DFT results

Within ωB97M-V/SMD//B3LYP-D4 with no outer waters, the aqueous equilibrium [MoO2(C2H3O2)(OH)(H2O)2] + C2H4O2 ⇌ [MoO2(C2H3O2)(C2H4O2)(OH)(H2O)] + H2O (ligand, in any protonation state: acetate) (remark: not checked against measurements, and ωB97M-V/SMD's mean absolute error on binding constants is 8.1 log units) is found to have a log K at 25 °C of -1.1 and a Δ_rG° at 25 °C of 6.5 kJ mol⁻¹.
Within ωB97M-V/SMD//B3LYP-D4 with no outer waters, the complexation of aqueous [MoO2(C2H4NO2)(OH)(H2O)] by C2H5NO2 to form [MoO2(C2H4NO2)(C2H5NO2)(OH)] with loss of H2O (ligand, in any protonation state: glycinate) (remark: not checked against measurements, and ωB97M-V/SMD's mean absolute error on binding constants is 8.1 log units) is found to have a log K at 25 °C of 3.7 and a Δ_rG° at 25 °C of -21.4 kJ mol⁻¹.